When CsInSiS4 (space group I222) is calculated with DFT (r2SCAN), the E_form is -1.0 eV per atom.
When PbY2O4 (space group Fd-3m) is calculated with DFT (r2SCAN), the calculated density is 6.33 g/cm^3, the E_compound − E_competing phases is 96 meV per atom and the E_coh per atom is 6.23 eV per atom.
We ran DFT (r2SCAN) on orthorhombic Ca-Rh-In compound CaRhIn (space group #62) and found that its minimum plasma frequency over all directions is 3.94 eV, its ω_p (maximum over directions) is 4.66 eV, its rms Fermi velocity is 5.42 10⁵ m/s, its resistivity–mean free path product is 15.7 10⁻¹⁶ Ω m², its resistivity times electron mean free path along the axis where the product is smallest is 12.8 10⁻¹⁶ Ω m² and its highest ρλ among the transport axes is 18.2 10⁻¹⁶ Ω m².
We ran r2SCAN+rVV10 on orthorhombic cesium yttrium cadmium selenide CsYCdSe₃ (space group #63) and found that its static relative permittivity is 11.